[r²SCAN+D3(BJ)] SnAuLi₂ (space group F4̄3m, cubic), on the lattice of Li2AuGe: calculated bandgap = 0.00 eV
[r2SCAN meta-GGA] wurtzite gallium monoarsenide: calculated bandgap = 0.68 eV [experiment: GaAs (phase not stated): band gap = 1.42 eV (298 K, direct, high purity)]
[AM05] clausthalite (lead monoselenide): calculated bandgap = 0.27 eV [experiment: band gap = 0.28 eV (300 K, direct)]
[HSE06@PBE] anti-Ruddlesden-Popper Sr4Sb2O (space group I4/mmm), +2.25% shear strain between [100] and [001]: calculated bandgap = 1.60 eV